Computed values

Nb5Ge3 (space group #140) was studied in PET-MAD-S 1.6 (machine-learned potential), where its cell volume per atom equals 16.8 Å^3/atom.
Within DFT (PBEsol), MgZn3Po4 (space group #215) (remark: without LO-TO splitting) is found to have a highest phonon wavenumber at q = 0 (without LO–TO splitting) of 242 1/cm.
Within r2SCAN meta-GGA, Ba3CaTa4Ir4 (space group #107) (+1.6% uniaxial strain parallel to [100]) is found to have a N(E) within ~0.4 eV of E_F of 0.803 states/eV per atom, a total energy per atom referenced to zero strain of 2.145 meV per atom and a uniaxial normal stress (compression negative) of 1.698 GPa.
Within DFT (PBEsol), Au2CuPbS4 (space group #121) (remark: without LO-TO splitting) is found to have a highest phonon wavenumber at q = 0 (without LO–TO splitting) of 304 1/cm.
Within SevenNet-l3i5 (machine-learned potential), Fe6GaSi (space group P-6m2) is found to have a cell volume per atom of 11.6 Å^3/atom.
AsSb2Se4 (space group #166) was studied in DFT-LDA (remark: doubtful: it includes the strain energy of another functional's geometry), where its heat of formation equals -0.16 eV/atom.
FePt3Ni12 (space group P4/mmm) was studied in EAM (force field), where its cell volume per atom equals 11.3 Å^3/atom.
Within DFT (PBEsol), Hf3Al (space group #223) (in the Nb3Al lattice) is found to have an incompressibility of 194 GPa.
CuFeBr2I2 (space group #1) (+2% biaxial strain in (010), no Poisson relaxation) was studied in DFT (PBEsol), where its computed energy gap equals 0.44 eV.
BiAsTe3 (space group #12) was studied in PET-OMAD-S+D3(BJ) (machine-learned potential), where its Voigt–Reuss–Hill shear modulus equals 19.62 GPa, its aggregate Young's modulus Y (VRH) equals 51.79 GPa and its Poisson's ratio (Voigt–Reuss–Hill average) equals 0.320.
CrPt6Sn (space group #123) was studied in PET-OMat-S (machine-learned potential), where its softest optical mode frequency at q = 0 (negative if unstable) equals 65.79 1/cm.
Within SCAN+rVV10, NiSnCl6 (space group #148) is found to have a total magnetic moment per atom of 0.25 μB/atom.